Computed values

compound & space group & case & functional & result \\
\hline
ordered W$_{1.5}$Mo$_{1.5}$Al & R32 & Ge substituting for Al (Ge$_{Al}$), 1 in 8 & DFT (r2SCAN) & cell parameter a 7.012 Å; lattice constant c 8.587 Å; average of the 12 shortest interatomic distances from the doping site 2.774 Å; volumetric strain based on volume per atom -0.087 % \\
B1 niobium monocarbide & - & Sc substituting for Nb (Sc$_{Nb}$), 1 in 16 & DFT (r2SCAN) & cell parameter a 4.487 Å; average of the 6 shortest interatomic distances from the doping site 2.263 Å; volumetric strain based on volume per atom 0.369 % \\